Computed values

Calculations on a (100) slab of In₂ZnPd₂ (~10 Å thick, indexed on the ordered crystal's axes, outermost In replaced by Mg) with DFT-r2SCAN yield an electron work function of 3.87 eV. With DFT-HSE06, we obtain for a (101̄0)-oriented hexagonal Ni₅Mo surface [P6̄2m, No. 189] (7.5 Å thin film) an electron work function of 4.80 eV. With DFT (LDA), we obtain for a neutral Te vacancy in a sheet of Sn2S3Te (36-atom cell) (remark: doubtful) an electron work function of 5.23 eV. Calculations on a (110)-oriented orthorhombic Pd₃PtW₂ surface [Pmm2, No. 25] (9.0 Å thin film) with MS0 yield an electron work function of 5.17 eV.